Calculated properties

Within hybrid DFT (HSE06), Ga_Se in orthorhombic calcium selenogallate (space group Fddd, #70) (site 32h at 0.0 0.09 0.25) (remark: further charges may be stable) is found to have a transition level ε(+2/+3) measured from the VBM of 0.50 eV, a transition level ε(+2/+3) measured down from the CBM of 2.53 eV, a transition level ε(+1/+2) measured from the VBM of 1.16 eV, a transition level ε(+1/+2) measured down from the CBM of 1.88 eV, a transition level ε(−1/+1) measured from the VBM of 1.80 eV and a transition level ε(−1/+1) measured down from the CBM of 1.23 eV.

Within r²SCAN+U, the (221) surface of CrO (space group Cccm) (ending in half a plane of Cr over O) is found to have a lowest empty surface level below the bottom of the conduction band of 0.21 eV and an isotropic surface stress f (tensile positive) of 0.5 N/m.

Within r²SCAN+rVV10 with HSE06 band edges, V_Si in tetragonal Mg₂SnSiAs₄ (space group I4̄, #82) (in the growth that favours it most) is found to have an energy of formation for net charge +2 with the electron chemical potential at the VBM of 1.47 eV, an energy of formation for net charge +1 with the electron chemical potential at the VBM of 1.60 eV, an energy of formation for net charge 0 with the electron chemical potential at the VBM of 1.88 eV, an energy of formation for net charge -1 with the electron chemical potential at the VBM of 3.50 eV, an energy of formation for net charge -2 with the electron chemical potential at the VBM of 4.85 eV and an energy of formation for net charge -4 with the electron chemical potential at the VBM of 8.93 eV.

F vacancy in Ca4Si2O7F2 (space group P21/c) (site 4e at 0.43 0.51 0.6) was studied in r²SCAN with HSE06 band edges (remark: further charges may be stable), where its transition level ε(0/+1) measured from the VBM equals 4.63 eV, its transition level ε(0/+1) measured down from the CBM equals 1.82 eV, its transition level ε(−1/0) measured from the VBM equals 5.90 eV and its transition level ε(−1/0) measured down from the CBM equals 0.55 eV.

V_Tb⁰ in tetragonal Tb₂Pd₂Pb (space group P4/mbm, #127) (Tb-rich) was studied in DFT (r2SCAN), where its unrelaxed formation energy E_f equals 3.39 eV and its change in net magnetisation with 4f moments omitted equals 0.0 Bohr magnetons.

Within DFT (r2SCAN), the (111) surface of V6GeSb (space group Pm-3) (ending in 3 V over Sb) is found to have an E_vac − E_F of 3.9 eV.

Substitutional holmium on the sodium site in elpasolite Cs<sub>2</sub>NaErCl<sub>6</sub> was studied in hybrid DFT (HSE06) (remark: 4f levels left out), where its transition level ε(+1/+2) measured from the VBM equals 4.99 eV, its transition level ε(+1/+2) measured down from the CBM equals 1.72 eV, its transition level ε(0/+1) measured from the VBM equals 5.88 eV, its transition level ε(0/+1) measured down from the CBM equals 0.83 eV, its transition level ε(−1/0) measured from the VBM equals 6.44 eV and its transition level ε(−1/0) measured down from the CBM equals 0.27 eV.

Within hybrid DFT (HSE06), V_Cd in tetragonal MgCd₂ZnSe₄ (space group I4̄, #82) (site 2c at 0 0.5 0.25) (remark: further charges may be stable) is found to have a transition level ε(0/+2) measured from the VBM of 0.61 eV, a transition level ε(0/+2) measured down from the CBM of 1.62 eV, a transition level ε(−2/0) measured from the VBM of 0.96 eV and a transition level ε(−2/0) measured down from the CBM of 1.27 eV.